Crystal & Space group & Functional & Result \\
\hline
tetragonal Ba1 Co1 Cu1 O5 Y1 & P4/nmm, tetragonal & r²SCAN+U & nearest-neighbour bond length d(Co–O) 1.79 angstrom; nearest-neighbour bond length d(Cu–O) 1.97 angstrom; nearest-neighbour bond length d(Y–O) 2.40 angstrom; nearest-neighbour bond length d(Ba–O) 2.75 angstrom \\
dimorphite (tetraarsenic trisulfide) & - & r²SCAN+rVV10 & nearest-neighbour bond length d(As–S) 2.22 angstrom \\
HgInNpI6 & P312 & r²SCAN+U & nearest-neighbour bond length d(In–I) 2.95 angstrom; nearest-neighbour bond length d(Np–I) 3.14 angstrom; nearest-neighbour bond length d(Hg–I) 3.94 angstrom \\
monoclinic Ta5 W1 & C2/m, monoclinic & r2SCAN meta-GGA & nearest-neighbour bond length d(Ta–W) 2.78 angstrom; shortest Ta–Ta bond length 2.83 angstrom \\
monoclinic B2 Nb2 W3 & C2/m, monoclinic & r2SCAN meta-GGA & shortest B–B bond length 1.81 angstrom; nearest-neighbour bond length d(W–B) 2.31 angstrom; nearest-neighbour bond length d(Nb–B) 2.43 angstrom \\
orthorhombic Pd1 Rh5 Ta6 & Immm, orthorhombic & r2SCAN meta-GGA & nearest-neighbour bond length d(Ta–Rh) 2.77 angstrom; nearest-neighbour bond length d(Ta–Pd) 2.82 angstrom \\
tetragonal Al2 Au2 Sc1 & P4/nmm, tetragonal & r2SCAN meta-GGA & nearest-neighbour bond length d(Au–Al) 2.41 angstrom; nearest-neighbour bond length d(Sc–Au) 3.19 angstrom \\
trigonal O3 Ra1 Sr2 & P$\bar{3}$m1, trigonal & r2SCAN meta-GGA & nearest-neighbour bond length d(Sr–O) 2.62 angstrom; nearest-neighbour bond length d(Ra–O) 2.79 angstrom \\